RaZnPF (P4/nmm), Ba substituting for Ra, 25% Ba / DFT-PBEsol / calculated widest gap near the Fermi level 0.270 eV / calculated gap between filled and empty levels 0.270 eV
BeZnGe2As4 (I-4) / DFT (r2SCAN) / hole mass (harmonic mean over directions) 0.158 m_e / shear modulus (Hill average) 50.81 GPa / Young's modulus (Hill average) 124.2 GPa / elastic constant C11 122.2 GPa / elastic constant C12 50.62 GPa / elastic constant C13 50.27 GPa